Computed values

We ran DFT-LDA on Heusler MnRh2Al(110) (thickness t = 6.3 Å) (remark: doubtful) and found that its DOS spin polarization near EF is 36.18 %.
We ran r2SCAN meta-GGA on the (110) surface plane of Mg-Mn-Pd compound Mg4MnPd5 (P4/mmm) (thickness t = 6.4 Å) (remark: not the ground state) and found that its DOS spin polarization near EF is -6.08 % and its highest spin moment of any atom is 4.401 Bohr magnetons.